Q: What does DFT-PBEsol give for the (112̄0) facet of ordered Sn₀.₅Ge₀.₅S₀.₅Te₀.₅ [R3m, No. 160] (6.2 Å thick)?
A: The electron affinity is 4.17 eV.

Q: What does vdW-DF-C09 give for the (11-20) surface of MgZn3O4 [P3m1] (6.5 Å film)?
A: The electron affinity is 4.01 eV.

Q: What does DFT-PBEsol give for the (11-20) surface of MgCd2ZnO4 [P3m1] (5.1 Å film)?
A: The electron affinity is 4.47 eV.

Task: estimate the r²SCAN+rVV10 result for a sheet of ordered In₀.₅Ga₀.₅S [P3̄m1, No. 164] (2-layer-thick film).
Answer: electron affinity 4.49 eV

Q: What does DFT-PBE give for a (0001) film of TiMgO₃ (thickness of about 9 Å, with substitution of the outermost Ti by Ge)?
A: The electron affinity is 3.74 eV.

Q: What does AM05 give for the (1 1 0) facet of Li₂ClF [P4/mmm, No. 123] (11.8 Å thick)?
A: The electron affinity is 0.45 eV.

In experiments on GaSe (phase not stated), the electron affinity is 3.35 eV.
Task: estimate the r²SCAN+D4 result for a sheet of delta-GaSe [P63mc] (2 layers).
Answer: electron affinity 3.80 eV

Task: estimate the PBE+D3(BJ) result for a sheet of SbVC2 [R3m] (2 layers) (remark: doubtful).
Answer: electron affinity 5.43 eV

Task: estimate the DFT-PBEsol result for the (1 0 0) facet of ordered Al₀.₂Sc₀.₈N [I4/m, No. 87] (13.9 Å thick).
Answer: electron affinity 3.29 eV

Experimentally, Al2O3 (phase not stated) has an electron affinity of 1.92 eV.
Q: What does DFT-PBE give for the (1 0 0) facet of theta-Al₂O₃ [C2/m, No. 12] (17.4 Å thick)?
A: The electron affinity is 2.50 eV.

Q: What does DFT-PBEsol give for a sheet of Ga₂InAl₃TeSe₅ (remark: doubtful)?
A: The electron affinity is 3.86 eV.

Task: estimate the DFT-PBEsol result for the point defect Br_S (next to 1 Pt and 2 Sn) in a sheet of Pt₂SnS₆ (1 in every 18 substituted).
Answer: electron affinity 4.82 eV

Task: estimate the WC result for a sheet of Ga₅InSe₃Te₂S (remark: doubtful).
Answer: electron affinity 3.70 eV

When BN (cubic, F-43m) is measured, the electron affinity is -0.3 eV.
Q: What does r²SCAN+rVV10 give for a sheet of BN [P6̄m2, No. 187] (4-layer-thick film) (remark: doubtful)?
A: The electron affinity is 1.22 eV.

Task: estimate the PBE0@PBE result for a sheet of Al3GaTe4.
Answer: electron affinity 2.92 eV

Q: What does DFT (LDA) give for the (1 0 0) facet of argutite (GeO₂) (4.4 Å thick)?
A: The electron affinity is 6.26 eV.

Q: What does DFT (r2SCAN) give for the (1 1 0) facet of MgLiAs [F4̄3m, No. 216] (8.8 Å thick)?
A: The electron affinity is 2.72 eV.

Task: estimate the HSE06@PBE result for the (1 0 0) facet of LaSi₂TaO₈ [I4̄m2, No. 119] (6.9 Å thick).
Answer: electron affinity 3.33 eV

Task: estimate the DFT-PBE result for the (1 0 1) facet of CdCaF₄ [P4/mmm, No. 123] (12.7 Å thick).
Answer: electron affinity 3.88 eV

Q: What does HSE03 give for a sheet of Tl2O [R-3m] (3 layers)?
A: The electron affinity is 3.89 eV.

Q: What does DFT-PBEsol give for the (100) surface of MgGeO3 [C2/m] (6.2 Å film)?
A: The electron affinity is 4.38 eV.

Q: What does DFT-PBE give for the (100) surface of GaIn2PAs2 [I-4m2] (4.2 Å film)?
A: The electron affinity is 3.82 eV.

Task: estimate the DFT (LDA) result for the (112̄0) facet of AlScO₃ [R3c, No. 161] (7.6 Å thick).
Answer: electron affinity 3.28 eV

Measurements on NaI (Fm-3m) find an electron affinity of 1.5 eV.
Q: What does HSEsol give for the (1 1 0) facet of NaCl-type NaI (6.8 Å thick)?
A: The electron affinity is 2.21 eV.

Task: estimate the rev-vdW-DF2 result for a sheet of Bi5SbTe9.
Answer: electron affinity 4.58 eV

Q: What does DFT-PBE give for the (10-10) surface of Cs2ZrF6 [P-3m1] (21.4 Å film)?
A: The electron affinity is 0.61 eV.

Task: estimate the PW91 result for the (11-20) surface of InGaAlSb3 [P3m1] (6.6 Å film).
Answer: electron affinity 4.67 eV

Task: estimate the hybrid DFT (HSE06) result for the (010) surface of orthorhombic MgSiN2 [Pna21] (16.2 Å film).
Answer: electron affinity 2.11 eV

Task: estimate the rev-vdW-DF2 result for a sheet of ordered W₀.₅Mo₀.₅O₂.
Answer: electron affinity 5.57 eV

In the lab, SiO2 (amorphous) shows an electron affinity of 0.9 eV (298 K).
Task: estimate the DFT-PBEsol result for the (1 0 0) facet of SiO₂ [P2₁, No. 4] (4.3 Å thick).
Answer: electron affinity 2.89 eV

Experiment gives ZrO2 (phase not stated) an electron affinity of 2.4 eV.
Q: What does DFT (LDA) give for the (1 0 0) facet of ferroelectric orthorhombic ZrO₂ (7.9 Å thick)?
A: The electron affinity is 4.14 eV.

Task: estimate the r²SCAN+D3(BJ) result for a sheet of ordered Sn₀.₇₅Ge₀.₂₅Se₂ [P3̄m1, No. 164] (2-layer-thick film).
Answer: electron affinity 5.63 eV